amorphous HfO2, reaction Hf-O + H2S → Hf-SH + H-O of one molecule with one Hf-O bond, at one 2.08 Å bond picked for a low transition state and for a low product, with the attacked Hf bonded to 6 O, and the leaving O to 3 Hf at angles of 106° and 147° to the bond by transition-state theory on r2SCAN+rVV10 (remark: not checked against measurements; a learned potential made the glass; other bonds change too; the highest of 2 saddles; the attacked bond doesn't fully break; a higher saddle may lie on the way; no tunnelling or back reaction) => pre-exponential factor including the ZPE term at 25 °C (log10 of the value in s⁻¹) 11.5, pre-exponential factor including the ZPE term at 400 °C (log10 of the value in s⁻¹) 12.4, pre-exponential factor including the ZPE term at 900 °C (log10 of the value in s⁻¹) 12.7
Ga-Zn-O in the amorphous phase (Ga:Zn at. ratio 5:1), O atom (of a hydroxyl; neighbours Ga at 1.90 Å (which has 4 O), Ga at 1.90 Å (4 O); H at 0.969 Å; 0.97 Å from the defect) at interstitial H (charge +1; as a hydroxyl; nearest metals Ga at 2.5 Å, Ga at 2.5 Å, Ga at 2.8 Å, Zn at 3.1 Å and Zn at 3.3 Å), 1 eV broadening, energies calibrated against the measured ZnO peak by r2SCAN with a full core hole (remark: such values missed their lab check; a learned potential made the glass) => O K-edge absorption onset at a cross section of 0.25 Mb 534.67 eV, O K-edge XAS centroid (528–548 eV) 539.65 eV, X-ray absorption peak energy Ep (O K edge, 1st of 2 peaks) 536.4 eV, O K-edge XAS peak position (peak 2 of 2) 539.4 eV
Rh(CH2CHCH2)(CO)2 + In(CH3)3 → Rh(CH3)(CO)2 + In(CH2CHCH2)(CH3)2 (gas-phase ligand exchange) by PBE0-D3(BJ)//ωB97X-D3(BJ) (remark: not checked against measurements; the saddle lies below the separated products) => enthalpy of activation at 298 K (singlet pathway, from separated reactants) 36.9 kJ/mol
the aqueous cleavage of the Si-Ge bond of SiH2(GeH3)-GeH3 (a cluster model of SiGe) by F⁻, 2 further explicit waters, etchant at 1 mol/L, associative path by PBE0-D3(BJ)/SMD//B3LYP-D4 (remark: this method missed its lab check) => free energy of the pre-reaction complex with respect to the isolated reactants at 25 °C 34.3 kJ/mol, first transition-state free energy referenced to the reactants at infinite separation (silicon–fluorine bond formation, 25 °C) 58.9 kJ/mol, Gibbs energy change from the separated reactants to the first intermediate (adduct) at 25 °C 33.8 kJ/mol, ΔG of the second intermediate vs. separated reactants (bond broken, new group bound to the center, 25 °C) 68.4 kJ/mol, G(Int3) − G(separated reactants) at 25 °C (Int3: bond cleaved, new group on the centre) 67.1 kJ/mol, ΔG‡ of TS4 (H transfer) measured from the separated reactants at 25 °C 73.1 kJ/mol
a single Au adatom at a B step (with a triangular microfacet) of Os(0001) by transition-state theory on r2SCAN+rVV10 (remark: this method missed its lab check on barriers) => ledge-diffusion hop rate per path along the step bottom at 25 °C 34000 s⁻¹, ledge-diffusion hop rate per path along the step bottom at 100 °C 1.1e+06 s⁻¹, ledge-diffusion hop rate per path along the step bottom at 250 °C 5.8e+07 s⁻¹, ledge-diffusion hop rate per path along the step bottom at 400 °C 5.2e+08 s⁻¹
non-crystalline InGaZnO4 formed by cooling at 3 kelvin per picosecond, Zn atom (neighbours O at 2.02, 2.04, 2.14 and 2.38 Å; H at 1.65 Å; nearest metal Ga at 2.82 Å; 1.65 Å from the defect) at an O vacancy with one H 2.3 Å away (charge -1; as H on metal; the missing O was bonded to 2 In and 1 Ga; the metals nearest to the vacant site are Ga at 1.4 Å, In at 1.8 Å, In at 2.2 Å, Ga at 3.3 Å and Zn at 3.5 Å) by HSE06 ΔSCF on r2SCAN geometries (remark: not checked against measurements; a learned potential made the glass; metals trap two of the electrons, and in HSE06 such forms are almost never as stable as charge +1; without the cell's charged background, about 0.2 eV higher per unit of positive charge) => XPS chemical shift ΔEb of the Zn 2p level relative to its mean in the defect-free film -0.04 eV
vacancy on the Si sublattice at the Mo/Si-terminated (103) facet of MoSi2 (C11b), ideal truncation of the bulk crystal by RPBE (remark: the same calculation in r2SCAN missed its lab check on pure metals' adatoms; this ideal face wouldn't be stable in equilibrium) => migration barrier parallel to [010] 0.92 eV, migration energy perpendicular to [010] 1.72 eV
In_2 supported on β-Si3N4 (10-10) with 4.5 NH2 per nm² and 4.5 NH per nm², lowest-energy structure found, unreacted with the surface by rev-vdW-DF2 (remark: the same calculation in r2SCAN+rVV10 missed its lab check) => −E_form per atom of the adsorbed cluster, relative to isolated adatoms (positive = stable) 0.37 eV, energy to remove one atom from the cluster as an isolated adatom 0.75 eV, per-atom atomisation energy of the adsorbed cluster into gas-phase atoms, leaving the clean slab 1.16 eV